DFT results

Au2 Ca2 Pb1 (P4/mbm); LDA; energy of formation: -0.75 eV/atom
Pb3 Se1 Sn2 Te4(100) (I4mm), 8.9-Å-thick slab; PBEsol; ionization energy: 4.54 eV
Bi2 Ge1 Te4 (R-3m), nanosheet, 2-layer-thick film; LDA; ionization energy: 4.91 eV
ordered In0.75Al0.25N (Pm), neutral In_Al, 32 atoms per supercell, pure elements as reference; PBEsol; defect formation energy: 2.62 eV
As1 Ba1 Fe2 P1(100) (I4mm), 5.8-Å-thick slab; PBE (remark: doubtful); mean distance to the nearest neighbour: 2.426 Å; distance between the film's outermost nuclei: 4.304 Å; shortest distance between two atoms: 2.113 Å
Al1 Hf4 N3 (P6_3/mmc), Si_Al, Si doping level: 25%; r2SCAN; density of states within about 0.4 eV of the Fermi level: 0.252 states/eV per atom
Al2 Ni1 Pt1 (I4/mmm), neutral Pt_Ni, periodic cell with 32 atoms; LDA; density of states within about 0.4 eV of the Fermi level: 0.390 states/eV per atom
Al3 Ga2 In1 N6 (P1); r2SCAN; computed band gap: 2.47 eV
CuAgLi2H4O4 (P2), Mg substituting for Li (site 2 of 2), 1 in 4; LDA (remark: doubtful: it includes the strain energy of another functional's geometry); substitution energy: -0.17 eV
ordered NbMo0.5W0.5S2Se2 (Pm); SCAN; density of states within about 0.4 eV of the Fermi level: 0.450 states/eV per atom
ordered KTa0.5Nb0.5O3 (Amm2), neutral V_O (site 3 of 5), 30 atoms per supercell, pure elements as reference; PBEsol (remark: doubtful); defect formation energy: 5.76 eV
GaSe, neutral Ga-on-Se antisite in a sheet, 36-atom cell; PBE; largest spin moment on one atom: 0.119 μB
CrB-type CaSi(001) (Cmcm), 9.7-Å-thick slab; PBE (remark: doubtful); density of states within about 0.2 eV of the Fermi level: 0.246 states/eV per atom
InAlGa2P4 (Cm), (010) surface, 9.9 Å film; r2SCAN; electron affinity: 3.88 eV
ordered In0.25Al0.75N(11-20) (P3m1), 8.0-Å-thick slab; PBE; electron affinity: 3.89 eV
N1 Zr1 (P6_3/mmc), neutral B_i, periodic cell with 36 atoms; LDA; density of states within about 0.4 eV of the Fermi level: 0.271 states/eV per atom